Computed values

Within r2SCAN+U, monoclinic Li2FeO3 in C2/c is found to have a largest local moment of 3.41 μB, a Js of 0.00 T and an E(lowest non-FM order) − E(FM) of -15 meV per magnetic atom.
Within r2SCAN+rVV10, cubic TaAu3 in Pm-3m is found to have a heat of formation of 0.29 eV atom⁻¹.
tetragonal BaLa5Ga3 in P4bm was studied in DFT (r2SCAN) (remark: the magnetic order is undecided), where its net magnetization equals 0.06 μB/atom.
Within r2SCAN+rVV10, monoclinic Hg2Zn3O5 in Pc is found to have a cell volume per atom of 13.3 Å³/atom.
Within r2SCAN+U, post-spinel lithium manganese oxide is found to have a density of 4.49 g cm⁻³ and an energy above the convex hull of competing phases of 52 meV per atom. Experiment gives LiMn2O4 (Fd-3m) a density of 4210 kg/m³ (298 K).
the tetragonal CaY2O4(100) surface in I-42d was studied in DFT (r2SCAN) (remark: may be polar), where its γ_surf equals 1.82 J/m^2.
Fe3AlO6 in Ia-3 was studied in r2SCAN+U, where its largest local moment equals 3.96 μB, its Js equals 0.00 T and its E(lowest non-FM order) − E(FM) equals -73 meV per magnetic atom.
orthorhombic VCoB in Pnma was studied in DFT (r2SCAN), where its G-modulus equals 160 GPa and its elastic modulus (E) equals 405 GPa.